Computed values

- alpha-aluminium oxide (R-3c), point defect Hf_Al, uncharged, spin magnetic moment 1 μB: DFT-PBEsol shortest Hf–O distance around Hf (×3) 2.01 Å, interatomic distance r between Hf and its 4th–6th closest O atoms 2.17 Å
- wurtzite zinc monoxide, point defect Hf_Zn, charge state +2: DFT (r2SCAN) shortest Hf–O distance around Hf (×3) 1.96 Å, k_stretch(Hf–O) for the 3 nearest O atoms 17.9 eV/Å², Hf–O distance (4th nearest O atom) 1.97 Å, spring constant along the line from hafnium to the 4th closest oxygen atom 16.7 eV/Å²